A neutral vacancy on the Al sublattice (site 2 of 2) in triclinic Al3Ba2 (space group P-1, no. 2) (30-atom supercell) was studied in HSE06, where its electronic DOS in a window of about ±0.4 eV centered on the Fermi energy equals 0.486 states/eV per atom.